Within r2SCAN+rVV10, the reaction Hf* + 2 BF3(g) → [2 B in Hf's place, with 2 F adsorbed]* + HfF4(g) at a top Hf atom (originally bonded to 5 O) on pristine amorphous HfO<sub>2</sub> surface (1.19 nm^2 surface supercell) (remark: not checked against measurements; one patch of a glass that a learned potential made) is found to have a conversion reaction energy of -2.46 eV.